DFT results

We ran RPBE on r²SCAN+rVV10 geometries on the Nb(111)/w-AlN(0001)/Nb(111) capacitor in short circuit (MFM stack with abrupt interfaces, single-domain FE of 8 cation layers, BCC niobium strained to the FE lattice) (remark: not checked against measurements; an electrode reconstructed) and found that its out-of-plane electric field Ez inside the film (negative if antiparallel to P) is 1.2 MV/cm.
We ran r²SCAN+rVV10 on a zero-bias junction of w-Zn0.67Mg0.33O(0001) with Ta-terminated TaC(111) on both sides (8 cation layers thick, ordered alloy with zigzag minority-cation chains, rock-salt TaC strained to match the film, single domain) (remark: not checked against measurements) and found that its bulk ⟨Δz⟩ (mean out-of-plane polar cation–anion offset) is 0.61 Å.
We ran HSE06 on a Nb-for-Sb substitution in stibnite Sb2S3 (space group Pnma, orthorhombic) (Wyckoff position 4c, coordinated by 5 S at an average distance of 2.70 Å) (remark: a charge may not be stable; a further charge may be stable; the carriers may be the host's own) and found that its minimum stable charge state is -4 e.
When the aqueous cleavage of the Ge-Si bond of Ge(OH)2-Si on an edge of a ten-atom cage cut from silicon and capped with H, as on a (100) face, with Si elsewhere (a cluster model of SiGe) by OH⁻ (3 additional explicit H₂O, etchant at 1 mol L⁻¹, associative reaction path) is calculated with LC-ωPBE-D3(BJ)/SMD//B3LYP-D4 (remark: this method missed its lab check; the change with temperature is unreliable; ωB97M-V's barriers for Ge and SiGe are far above those from measured etch rates), the decadic logarithm of the Eyring–Polanyi rate per bond in s⁻¹ at 80 °C with etchant at 1 mol dm⁻³ is -1.1.
We ran HSE06 on an Y-for-Si substitution in zinc-blende Si0.5Ge0.5 (space group F-43m, cubic) (an ordered alloy, charge 0, spin 1/2, about Cs symmetry, nucleus: Si with 4 Ge at 2.38 to 2.41 Å, 5.28 Å from the atom with the most spin, mean of 2 alike) (remark: sensitive to the k-mesh) and found that its net spin within the atom's Voronoi cell is 0.005 electrons, its s-orbital spin population in the atom's PAW sphere is 0.001 electrons, its p-orbital spin population in the atom's PAW sphere is 0.001 electrons and its d contribution to the site's PAW-sphere spin magnetisation is 0.001 electrons.
We ran r²SCAN molecular dynamics on the recoil ejection of H from the surface of hydroxylated anatase TiO2(001), with 4.7 terminal OH per nm² (kick along the outward normal to the H atom, which has 1 H-O bond to the surface and is outermost, 1.28 nm² cell at 0 K, one trajectory after a recoil of 5.955 eV) and found that its H restoring force (t = 1.71 fs) is 5.62 eV/Å, its H restoring force (t = 4.1 fs) is 3.11 eV/Å, its H restoring force (t = 8.46 fs) is 0.90 eV/Å and its H restoring force (t = 15.19 fs) is 0.16 eV/Å.
When a W interstitial defect in m-HfO2 (charge 0, atom: Hf with 7 O at 2.11 to 2.25 Å and 1 W at 2.63 Å, 2.6 Å from the defect) is calculated with r2SCAN (remark: the ground state's spin is unsure), the ground-state Bader charge of Hf is 2.35 e.
When an Na atom dissolved interstitially in amorphous ZrB2 (atom relaxed after insertion at the largest voids, unweighted mean over sites) is calculated with RPBE on r²SCAN geometries (remark: not checked against measurements; a learned potential made the glass), the E_sol vs. bulk Na is 2.27 eV.
We ran rev-vdW-DF2//r²SCAN+rVV10 on the reaction SiH(NMe2)3 → SiH(NMe2)2* + NMe2* (dissociative adsorption) on adsorbate-free α-quartz SiO2(0001) slab capped by siloxane linkages (simulation cell of area 1.44 nm²) (remark: r2SCAN+rVV10 missed its lab check on barriers; another bond may react more easily; may be largely strain) and found that its backward energy barrier is 0.11 eV.
When the gas-phase dissociative ionization e⁻ + WO2(OtBu)2 → WO(OtBu)2⁺ + O + 2 e⁻ is calculated with r²SCAN-D4//ωB97X-D3(BJ) (remark: not checked against measurements), the 0 K thermochemical limit for the reaction is 13.86 eV.
When a C-for-O substitution complexed with a C-for-O substitution in α-Al2O3 (space group R-3c, rhombohedral) (charge -1, spin 1/2, about C1 symmetry, nucleus: O with 4 Al at 1.87 to 1.93 Å, 2.81 Å from the atom with the most spin) is calculated with r²SCAN on HSE06 geometries (remark: in a test radical the isotropic part was over 25% off the all-electron value), the ¹⁷O A_iso is -12.1 MHz and the anisotropic ¹⁷O hyperfine coupling constant b (A∥ = a + 2b) is -2.76 MHz.
We ran LDA on r²SCAN+rVV10 geometries on a free-standing (110) slab of zinc blende (F-43m) GaN, 10 cation layers thick (4.5 × 4.5 × 4.5 Å cell setting, 2×2 lateral supercell, uptake of 3 HF per 57 Å² of each surface) (remark: not checked against measurements) and found that its surface energy (mean of both faces, relative to the crystal and free HF at 0 K) is -0.17 J m⁻², its relative energy (bulk P63mc wurtzite plus free HF at 0 K set to zero) is -18.4 meV per cation, its energy of the parent crystal relative to bulk wurtzite (P63mc) is 11.4 meV per cation and its average adsorption energy E_ads per HF molecule, referenced to the clean slab (negative if favourable) is -2.729 eV.
When gas-phase ligand exchange between VCl4 and Si2H6 to form VHCl3 and SiH3SiH2Cl is calculated with ωB97X-D3(BJ), the S(products) − S(reactants) at 298 K and 1 bar is 44.1 J/(mol K) and the change in zero-point energy on reaction is -1.9 kJ mol⁻¹.
When AlH(CH3)2 adsorbed on Al/Rh-terminated RhAl(110) precovered with 7.9 CH3 per nm² (1.01 nm² cell) is calculated with r²SCAN+rVV10//rev-vdW-DF2 (remark: the same calculation in rev-vdW-DF2 missed its lab check on clean surfaces), the surface binding energy of the adsorbate, Eb (negative if bound) is -0.61 eV.
We ran r²SCAN+rVV10 on polar Pca2₁ HfO2 containing La on 12.5% of cation sites together with compensating O-site vacancies on 3.12% of O sites ((001)-oriented film at -2% epitaxial strain, biaxial, one Hf28La4O62 special quasirandom structure, uniform switching through the Pbcm phase, oxygen ions passing through the cation planes) (remark: not checked against measurements; the polar phase is strongly distorted) and found that its energy barrier for polarization reversal is 186.1 meV per formula unit, its relative energy of the reversed state (initial state = 0, dopants not redistributed) is 76.0 meV per formula unit and its Psp (half the switching charge along c) is 77.8 μC cm⁻².
We ran r²SCAN ΔSCF on r²SCAN+rVV10 geometries on a C atom (bonded to 2 H and 2 C; one of 2 alike) of intact adsorbed BuOH on adsorbate-free Mo(110) (at a coverage of 0.89/nm²) (remark: not checked against measurements) and found that its core-level C 1s binding-energy shift (relative to C bonded to 2 H and 2 C in gaseous BuOH, a mean over 2 such atoms, after adding the adsorbate-free surface's work function) is -0.63 eV, its initial-state part of the C 1s shift (relative to C bonded to 2 H and 2 C in gaseous BuOH, a mean over 2 such atoms, after adding the adsorbate-free surface's work function) is 1.45 eV and its final-state (screening) part of the C 1s shift (relative to C bonded to 2 H and 2 C in gaseous BuOH, a mean over 2 such atoms, after adding the adsorbate-free surface's work function) is -2.08 eV.
When one C atom on free-standing single-layer 1H-WS2 with an opposite-face S divacancy of minimal separation is calculated with transition-state theory on rev-vdW-DF2 on r²SCAN+rVV10 geometries (remark: not checked against measurements; bonds of the sheet break open; only between two bound sites, not for getting free; leaving the opening costs more; rough, by a factor of ten or more; no tunnelling), the log₁₀(k/s⁻¹) for through-sheet barrier crossing from the landing site at 25 °C is 3.5 and the log₁₀(k/s⁻¹) for through-sheet barrier crossing from the landing site at 400 °C is 8.8.
We ran HSE06 on a Ru interstitial defect in galena (PbS) (atoms exchanged with reservoirs of the pure elements) (remark: a lower state may be missing; a hybrid suits this metal reservoir poorly; not checked against measurements) and found that its formation energy with the Fermi level at midgap is 2.56 eV, its ground-state defect charge for EF − EV = Eg/2 is 2 e, its formation energy at the VBM for charge state +3 is 1.55 eV, its formation energy at the VBM for charge state +2 is 1.76 eV and its formation energy at the VBM for charge state 0 is 2.69 eV.
When an Zn atom dissolved interstitially in amorphous Hf41Si11N48 (atom relaxed after insertion at the largest voids, unweighted mean over sites) is calculated with r2SCAN (remark: a learned potential made the glass), the Zn Bader charge in the transition state for the lowest-barrier migration hop is -0.05 e, the QTAIM atomic volume of Zn at the saddle point of the hop with the smallest migration barrier is 17.9 Å³, the m_Zn at the transition state (TS) of the lowest-barrier hop is 0 μB and the closest-atom distance from Zn at the transition state of the lowest-barrier diffusion hop is 2.02 Å.
When chd adsorbed on Ir(111) precovered with 1.9 (MeCp) per nm² (1.61 nm² cell, chd: 1,3-cyclohexadiene) is calculated with r²SCAN+rVV10//rev-vdW-DF2 (remark: the same calculation in rev-vdW-DF2 missed its lab check on clean surfaces; the clean surface's cell may differ in width), the change in adsorption energy relative to the clean surface (positive = weaker binding) is 0.39 eV.
We ran PBEsol on r²SCAN+rVV10 geometries on the Ir(111)/w-Ga0.67Sc0.33N(0001)/Ir(111) capacitor in short circuit (8 cation layers, ordered zigzag chains of the minority cation, mismatch taken up by straining the fcc Ir, abrupt interfaces, no domain walls) (remark: the same calculation in HSE06 missed its lab check) and found that its Schottky barrier for electrons ΦBn (P away from the contact) is 1.49 eV, its n-type SBH (polarization into the interface) is 1.96 eV, its Φp (P pointing away from the interface) is 1.57 eV and its Φp (P pointing toward the interface) is 1.10 eV.
When Au on Mg's site in MgAl2O4 spinel (space group Fd-3m) is calculated with HSE06, the zero-phonon line for electron capture in charge state 0 is 3.95 eV, the relaxation energy for electron capture in charge state 0 is 1.10 eV, the mean phonon energy ħω for electron capture at q = 0 is 82 meV, the classical activation energy for non-radiative electron capture by a centre of charge 0 is 1.86 eV, the photoluminescence peak energy for radiative recombination of a conduction-band electron with the defect in charge state 0 is 2.85 eV and the FWHM at room temperature of the luminescence from electron capture by a centre of charge 0 is 0.74 eV.
When the gas-phase ligand transfer Ta(N(CH3)2)5 + Al(CH3)3 -> Ta(N(CH3)2)4(CH3) + Al(N(CH3)2)(CH3)2 is calculated with ωB97X-D3(BJ), the Ta–N interatomic distance for the bond that reacts in the first reactant is 2.02 Å, the Mayer bond order of the reacting Ta-N bond in the first reactant is 1.10, the Ta partial charge in the first reactant (Hirshfeld scheme) is 0.73 e, the Al–C interatomic distance for the bond undergoing reaction in the second reactant is 1.96 Å, the Mayer bond order (MBO) of the reactive Al–C bond in the second reactant is 1.05 and the Hirshfeld charge on Al in the second reactant is 0.59 e.
We ran r²SCAN+rVV10 on the reaction In(CH3)3(g) → In(CH3)2* + CH3* (dissociative adsorption) at two atoms of one trimer (bare As and bare As) on clean (111)B surface of InAs with 2×2 reconstruction (surface supercell of 1.92 nm²) and found that its ZPE correction to the activation barrier, relative to the adsorbed state is 0.00 eV, its ZPE(TS) − ZPE(separated reactants) is 0.04 eV and its ZPE(adsorbed state before reaction) − ZPE(separated reactants) is 0.04 eV.